| Crystal | Space group | System | Theory | E$_{f}$ [eV per atom] | observed |
|---|---|---|---|---|---|
| Ag$_{2}$MgSnSe$_{4}$ | #82 | - | r2SCAN | -0.59 | - |
| Magnéli phase Ti$_{8}$O$_{15}$ | - | - | r2SCAN+U | -3.27 | formation enthalpy = -7105 kJ/mol (298 K) |
| La$_{7}$InAl$_{7}$AsO$_{24}$ | #1 | - | r2SCANh | -3.32 | - |
| RbRh$_{2}$Sb$_{2}$ | #139 | - | r2SCAN+rVV10 | -0.54 | - |
| Hf$_{36}$In$_{18}$CN$_{18}$ | #8 | no spin | r2SCAN | -1.11 | - |
| Ag$_{2}$HgSiTeSe$_{3}$ | #8 | - | r2SCAN+rVV10 | -0.24 | - |
| Ba$_{3}$Mo$_{2}$O$_{8}$ | #5 | - | r2SCAN+U | -2.65 | - |
| Pd2Cu13 | P-1 | - | r2SCAN | -0.04 | - |
| Ti16Ge4BN7 | Pm | no spin | r2SCAN | -1.32 | - |
| In6WO12 | R-3 | - | HSEsol | -1.80 | - |
| NaInTe$_{2}$ | #122 | - | r2SCAN | -0.75 | - |
| Zr$_{3}$Cu$_{2}$Zn | #227 | - | r2SCAN | -0.16 | - |
| HgCdAsI | #51 | - | r2SCAN+rVV10 | -0.31 | - |
| Cu$_{3}$Ga$_{3}$Te$_{4}$Se$_{2}$ | #5 | - | r2SCAN | -0.40 | - |
| Al$_{2}$GeTe | #122 | - | HSE06+D3 | -0.20 | - |
| hexagonal Ir$_3$PrB$_2$ | P6/mmm | - | r2SCAN+rVV10 | -0.68 | - |
| InTi$_{7}$N$_{8}$ | #225 | - | r2SCAN | -1.56 | - |
| LiNbN$_{2}$ | #166 | - | r2SCAN | -1.10 | - |
| CaLa$_{7}$Y$_{24}$O$_{48}$ | #148 | - | HSE06 | -3.59 | - |
| Sc$_{4}$Co$_{7}$Ge$_{6}$ | #229 | - | r2SCAN | -0.54 | - |
| Tm$_{2}$InTe | #63 | - | r2SCAN | -1.03 | - |
| Li$_{2}$HfO$_{3}$ | #65 | - | r2SCAN | -3.00 | Li2HfO3 (monoclinic, C2/c): formation enthalpy = -1774 kJ/mol (298 K) |
| KSr$_{2}$ScSi$_{2}$O$_{8}$ | #164 | - | r2SCAN | -3.23 | - |
| monoclinic AgO | - | - | HSE06 | 0.10 | formation enthalpy = -5.8 kcal/mol for Ag2O2 (298 K) |